DFT results

Within r2SCAN+U, 6H-Ba3Cr2O9W (space group P63/mmc) (at a temperature of 300 K) is found to have a phonon frequency at 50% of cumulative κ_lat (grain size 100 nm) of 71 cm^-1 and a phonon frequency at 90% of cumulative κ_lat (grain size 100 nm) of 315 cm^-1.

As4Cd2GeSi (space group I-4) (at a temperature of 300 K) was studied in r2SCAN+rVV10, where its phonon frequency at 50% of cumulative κ_lat (grain size 100 nm) equals 51 cm^-1 and its phonon frequency at 90% of cumulative κ_lat (grain size 100 nm) equals 123 cm^-1.

Within DFT (r2SCAN), Ca2P3Zn2 (space group C2/m) (at a temperature of 300 K) is found to have a phonon frequency at 50% of cumulative κ_lat (grain size 100 nm) of 70 cm^-1 and a phonon frequency at 90% of cumulative κ_lat (grain size 100 nm) of 178 cm^-1.

Within r2SCAN+rVV10, HfMn2Te4 (space group C2/m) (at a temperature of 300 K) is found to have a phonon frequency at 50% of cumulative κ_lat (grain size 100 nm) of 46 cm^-1 and a phonon frequency at 90% of cumulative κ_lat (grain size 100 nm) of 110 cm^-1.

CrErO6Te (space group P-31c) (at a temperature of 300 K) was studied in r2SCAN+U, where its phonon frequency at 50% of cumulative κ_lat (grain size 100 nm) equals 91 cm^-1 and its phonon frequency at 90% of cumulative κ_lat (grain size 100 nm) equals 309 cm^-1.

Within DFT (r2SCAN), Ba4O10Sn3 (space group I4/mmm) (at a temperature of 600 K) is found to have a phonon frequency at 50% of cumulative κ_lat (grain size 100 nm) of 81 cm^-1 and a phonon frequency at 90% of cumulative κ_lat (grain size 100 nm) of 309 cm^-1.

Within DFT (r2SCAN), cubic zirconium oxysulfide (at a temperature of 300 K) is found to have a phonon frequency at 50% of cumulative κ_lat (grain size 100 nm) of 95 cm^-1 and a phonon frequency at 90% of cumulative κ_lat (grain size 100 nm) of 223 cm^-1.

Within DFT (r2SCAN), MnS5Sr2Zr (space group Cmc21) (at a temperature of 600 K) is found to have a phonon frequency at 50% of cumulative κ_lat (grain size 100 nm) of 55 cm^-1 and a phonon frequency at 90% of cumulative κ_lat (grain size 100 nm) of 157 cm^-1.

LuNbO4 (space group P2/c) (at 300 K) was studied in DFT (r2SCAN), where its phonon frequency at 50% of cumulative κ_lat (grain size 100 nm) equals 86 cm^-1 and its phonon frequency at 90% of cumulative κ_lat (grain size 100 nm) equals 365 cm^-1.

Within DFT (r2SCAN), B5H2InO10 (space group C2) (at a temperature of 300 K) is found to have a phonon frequency at 50% of cumulative κ_lat (grain size 100 nm) of 129 cm^-1 and a phonon frequency at 90% of cumulative κ_lat (grain size 100 nm) of 380 cm^-1.

Within r2SCAN+rVV10, GeO (germanium monoxide) (space group Pca21) (at a temperature of 600 K) is found to have a phonon frequency at 50% of cumulative κ_lat (grain size 100 nm) of 58 cm^-1 and a phonon frequency at 90% of cumulative κ_lat (grain size 100 nm) of 139 cm^-1.

Within r2SCAN+U, FO3V2 (space group Amm2) (at a temperature of 300 K) is found to have a phonon frequency at 50% of cumulative κ_lat (grain size 100 nm) of 155 cm^-1 and a phonon frequency at 90% of cumulative κ_lat (grain size 100 nm) of 332 cm^-1.